First-principles data

r²SCAN+rVV10 predicts that a free-standing (001) film of 7 cation layers cut from α-PbO2-type (Pbcn) SnO2 (indexed on a 4.7 × 5.7 × 5.2 Å cell, bare) (remark: the same calculation in HSE06 missed its lab check; the k-mesh can miss a band edge) has an ionisation potential from the bulk valence band maximum averaged over the two faces of 8.40 eV. r²SCAN molecular dynamics gives one impact of a neutral 50 eV Ar atom on bare silicon (100) with p(2×2) dimer buckling (incident at 30° from the normal, on a line that passes 0.40 Å from Si 0.7 Å below the top and 1.33 Å from Si 1.4 Å below the top, slab at 0 K) (remark: one trajectory, not a mean) a minimum projectile–Si distance along the trajectory of 1.35 angstrom and a maximum Si recoil energy in the slab of 34.21 eV. rev-vdW-DF2 gives Al(CH3)2F* → Al(CH3)2* + F* on the Al-terminated Al3Ta(110) surface an Al-F bond length in the transition state (breaking bond) of 2.78 angstrom, a magnitude of the TS imaginary frequency with the slab atoms held fixed of 101 cm⁻¹ and a ZPE correction to Ea,fwd of -0.04 eV. TASK gives Ga on Hf's site near the interface of amorphous HfO2 on amorphous InGaZn4O7 (0.7 Å into the amorphous HfO2 from interface 1, at a site bonded to 5 O) (remark: one site in one model; one charge is only metastable; the glass itself may hold the carrier; the same calculation in HSE06 missed its lab check) a Fermi level above the amorphous InGaZn4O7 VBM at which charge states 0 and -1 have equal formation energy of -0.02 eV. PBE0-D3(BJ)//ωB97X-D3(BJ) gives the gas-phase dissociation IrCp(NMe3) → IrCp + NMe3 (remark: not checked against measurements) a 0 K bond dissociation energy of 1.76 eV. rev-vdW-DF2//r²SCAN+rVV10 predicts that the reaction Hf(hfac)2* + 2 F* → Hf vacancy + HfF2(hfac)2(g) at a top Hf atom (originally bonded to 5 F and 1 O) on amorphous HfO2 film surface carrying 6.7 fluorine atoms per nm² (1.19 nm² cell) (remark: not checked against measurements; crowded by its periodic images; one patch of a glass that a learned potential made; the surface is metastable, as it has a lower form) has an energy change on desorption of the etch product of 3.36 eV. r²SCAN predicts that wurtzite AlN with Mg on 16.7% of the cation sites and Ti on 16.7% of the cation sites ((0001) film at +2% biaxial strain, one quasi-random Al32Mg8Ti8N48 cell) (remark: not checked against measurements) has a static k value perpendicular to the c-axis at fixed strain of 9.72 and an ε33^S (static) of 12.79. r²SCAN+rVV10 predicts that an unsupported 2-cation-layer (100) slab cleaved from ferroelectric o-Hf0.5Zr0.5O2 (Pca21) (polar axis c, Hf and Zr in alternate planes, with 2 H2O taken up on each face per 26 Å² cell) (remark: this method missed its lab check) has a specific surface energy (mean of both faces, relative to the crystal and free H2O at 0 K) of -0.08 J/m². optB88-vdW on rev-vdW-DF2 geometries predicts that an ordered monolayer of the thiol C8H18S (R-SH → RS* + H*, R = octyl, H* on a surface anion) on bare α-Al2O3(0001) (2.56 molecules per nm², 1 per cell) (remark: not checked against measurements) has a per-molecule reaction energy ΔEr (from the uncoated surface and gaseous reactant, ΔEr < 0 favorable) of -2.42 eV. B2GP-PLYP-D3(BJ)//ωB97X-D3(BJ) predicts that the gas-phase dissociative ionization e⁻ + BMe3(NMe3) → BMe3⁺ + NMe3 + 2 e⁻ (remark: not checked against measurements) has a thermochemical onset at 0 K of 10.43 eV. rev-vdW-DF2 predicts that substitutional O on one Si site 2.7 Å below the Si-terminated IrSi(011) surface (axes b < a < c, O relaxes off the site) (remark: this method missed its lab check on pure metals) has a substitution energy of O for Si (O referenced to gas-phase H2O minus H2, Si to solid Si) of 5.01 eV and an E_segr from a like site at 4.5 Å depth to this site (negative if exothermic) of 0.26 eV. r²SCAN+rVV10 predicts that Au atom occupying the N lattice site of a freestanding h-BN single layer (remark: such values missed their lab check) has a trap level Et − Ev (+2/+1) of -1.39 eV, a Fermi-level position of the +2/+1 charge-state transition, with the vacuum level as zero of -7.43 eV, a trap level Et − Ev (+1/0) of 1.12 eV, a Fermi-level position of the +1/0 charge-state transition, with the vacuum level as zero of -4.93 eV, an acceptor ionization energy (0/-1) of 4.60 eV and a Fermi-level position of the 0/-1 charge-state transition, with the vacuum level as zero of -1.44 eV. r²SCAN on PBEsol geometries predicts that randomly placed C atoms on N sites in Ta2N in P-3m1 (6.1 per 100 lattice sites, or 18% of the N sites) has a g(EF), electronic density of states per atom at the Fermi level of 0.38 states/(eV atom). HSE06 on r²SCAN+rVV10 geometries predicts that the rock-salt phase of GaN containing 4.17 at.% Mg (cation basis) and 4.17 at.% O (anion basis) (stress-free, one quasi-random Ga46Mg2N46O2 cell) (remark: this method missed its lab check) has a computed Eg (counting any defect levels) of 2.00 eV. HSE gives La3Sn7 in #65 (r2SCAN structure, axes a < c < b) a Sharvin conductance per unit area through the (111) plane of 0.320 ×10¹⁵ S/m². rev-vdW-DF2//r²SCAN+rVV10 gives MoCl5 adsorbed on a full inhibitor layer of trimethoxy(propyl)silane (bound by Si(nPr)(OMe)3 → SiC5H13O2* + CH2O* + ½ H2; 2.0 per nm²) on bare W(110) (1.48 nm² cell) (remark: not checked against measurements; the reference layer relaxed to a lower form) an adsorption energy of the intact molecule, negative when bound of -2.38 eV. r²SCAN+rVV10 gives vacancy-compensated Sr-doped Hf0.5Zr0.5O2 (monoclinic, P21/c) with 3.12% Sr on cation sites and 1.56% vacancies on O sites (stress-free, one quasi-random Zr16Hf15SrO63 cell) a density (ρ) of 7.779 g cm⁻³ and an effective polar phonon wavenumber of 341 cm⁻¹. GGA-PBEsol gives Y_Si-V_Si pair in yttrium monosilicide in #63 (remark: the same calculation in r2SCAN missed its lab check on diffusion in compounds) a migration energy along a of 3.64 eV, a Qa (E_f + Em), stoichiometric crystal at 300 °C of 9.04 eV, an activation energy for migration along [001] of 2.40 eV, a c-axis diffusion activation energy Q, E_f + Em, stoichiometric composition at 300 °C of 7.81 eV and a migration energy along c, referenced to the lowest-energy metastable state on the migration path of 1.00 eV. HSE predicts that a Fe_Ba center in rhombohedral barium titanium oxide (remark: less sure for a partly filled d or f shell; the carriers may be the host's own; a charge may not be stable; the host's gap is unsure; this method missed its lab check) has a trap level Et − Ev (0/-2) of 3.58 eV and a trap depth Ec − Et (0/-2) of 0.71 eV. GGA-PBEsol gives (Sb, N) co-doped rutile TiO2 with 1 Sb replacing Ti and 1 N replacing O in 8 formula units (lowest arrangement found, stress-free, space group Imm2, the ideal rutile cell's axes a ≤ b) (remark: not checked against measurements; functionals disagree on how polar it is; the cell is polar, so this may be a frozen ferroelectric's response; undoped rutile TiO2 comes out much too soft; includes local shifts around the defects) a formal-charge ionic polarization of 3.4 μC cm⁻². r²SCAN+rVV10 predicts that the reaction O-H* + RuCpEt(CO)2 → O-Ru(C5H5)(CO)2* + C2H6 (RuCpEt(CO)2 = dicarbonyl(cyclopentadienyl)(ethyl)ruthenium) on methylated amorphous SiO2 (a model of SiOCH), with 2.8 Si-CH3 and 1.4 OH per nm² (1.45 nm² cell) (remark: one patch of a glass that a learned potential made; the slab may have a lower form) has a Bader net atomic charge of the reacting O at the saddle point of -1.57 e, a Bader net atomic charge of the reacting H at the saddle point of 0.22 e, a Bader net atomic charge of the reacting Ru at the saddle point of 0.94 e and a Bader net atomic charge of the reacting C at the saddle point of -0.20 e. r²SCAN+rVV10 gives the etch step *NH + HF(g) → F (on 1 H) + *NH-H (HF splitting its H-F bond) on GaN(10-10) surface with one OH on every surface Ga atom and one H on every surface N atom (0.99 nm² cell) (remark: the path only exchanges a proton, and ends with the molecule whole) an outward dipole moment of the cell at the TS relative to the unreacted surface of 0.18 e Å. ωB97M-V//ωB97X-D3(BJ) gives the gas-phase electron-impact dissociative ionization e + C2F3Cl → CF2CCl⁺ + F + 2e (parent molecule: chlorotrifluoroethylene) (remark: a ground state's spin is unsure) a thermochemical onset at 0 K of 14.41 eV. CCSD(T)//PBE0-D3(BJ) predicts that the gas-phase reaction TeMe2 + NH3 → TeMe(NH2) + CH4 (remark: not checked against measurements; the barrier from the reactants' complex may be much higher) has an apparent enthalpy barrier of the single step at 298 K, relative to infinitely separated reactants of 282.0 kJ/mol. HSE06 on r²SCAN geometries gives an O atom (bonded to 3 In and 1 Zn at 2.15 to 2.29 Å) in InGaZnO4 in a low-density amorphous state at 5.53 g/cm³ (defect-free, quenched sample 1) (remark: such values missed their lab check; a learned potential made the glass) a C_Q(¹⁷O) of -1.38 MHz. RPBE//rev-vdW-DF2 gives the reaction SiClI* → SiCl* + I* on Si-terminated ZrSi2(021) (axes c < a < b) (remark: not checked against measurements) a reaction energy with each species adsorbed separately of -0.96 eV. a collision-limit estimate on ωB97M-V//PBE0-D3(BJ) predicts that the gas-phase reaction [W(OMe)5]2 → 2 W(OMe)5 (remark: not checked against measurements; a ground state's spin is unsure) has a maximum possible log10 k∞ at 200 °C, k∞ in s⁻¹ of 3.7, a maximum possible log10 k∞ at 300 °C, k∞ in s⁻¹ of 6.8 and a maximum possible log10 k∞ at 400 °C, k∞ in s⁻¹ of 9.0. HSE06 (partly with r²SCAN force constants) + T-matrix and Boltzmann transport predicts that a Sb_As center in cubic boron monoarsenide in #216 (neutral) (remark: the same calculation in r2SCAN missed its lab check) has a defect concentration nd that lowers κL by 10% at room temperature of 8.6e+17 cm⁻³ and a defect concentration nd that lowers κL by 50% at room temperature of 9.5e+18 cm⁻³. transition-state theory on optB88-vdW//r²SCAN+rVV10 gives TaCl5 adsorbed on bare Mo(110) (1.12 nm² cell, gas at 10 Pa) (remark: not checked against measurements) a log10 θ_mol,eq (fractional, non-reactive) at 250 °C of 0.0. r²SCAN+rVV10 gives one Se atom on free-standing monolayer h-BN with a divacancy (remark: barely checked against measurements) an adsorption energy E_ads at the most favourable site (referenced to the free atom, positive means bound) of 6.02 eV and an energy relative to an adatom on the pristine sheet (at its deepest site) of -5.57 eV. PBE0-D3(BJ) gives gaseous TiI(OMe)3 a Ti-L bond length (L bound through I) of 2.623 angstrom, a Ti-L bond length (L bound through O) of 1.764 angstrom, a q_IAO of the central Ti of 1.36 e and a Q_Bader of the central Ti of 2.20 e. HSE06 on r²SCAN+rVV10 geometries predicts that rock salt AlN with Ca on 33.3% of the cation sites and V on 16.7% of the cation sites (stress-free, one quasi-random Al24Ca16V8N48 cell) (remark: not checked against measurements) has a ΔE_VBM with respect to the wurtzite phase (aligned at anion sites) of -0.49 eV and a CBM relative to wurtzite CBM (aligned at the anions) of 0.08 eV.